4H-SiC(1-100)/SiO2 interface structure, Si atom (bonded to 4 O at 1.58 to 1.81 Å; 3.9 Å from the defect's centre; 3.0 Å into the amorphous SiO2 from the interface) at an O vacancy (charge +1; spin moment 1 μB; 4.6 Å into the amorphous SiO2 from the interface) in a stack by PBEsol ΔSCF on HSE06 geometries (remark: atoms' shifts narrowly missed their lab check; one small model of the interface; atoms move off their sites; the frozen core made Si's shifts 12% too large in test molecules) → core-hole screening contribution to the Si 2p shift with respect to the same atom in the absence of the defect -0.21 eV
coherent Si0.5Ge0.5/Si(001) heterostructure with Si0.5Ge0.5 strained to the substrate, Si atom (bonded to 2 Si at 2.38 Å and 1 Ge at 2.56 Å; 2.0 Å from the defect's centre; 0.7 Å into the Si from the interface) at a Si vacancy (charge -1; spin moment 1 μB; 0.7 Å into the Si0.5Ge0.5 from the interface) in a stack by PBEsol ΔSCF on HSE06 geometries (remark: atoms' shifts narrowly missed their lab check; one small model of the interface; includes a move of the unpaired electrons, which photoemission may not show; the frozen core made Si's shifts 12% too large in test molecules; includes this model's interface dipole) → core-hole screening term in the silicon 2p photoemission shift from the mean line inside the Si0.5Ge0.5 before the defect is introduced -0.37 eV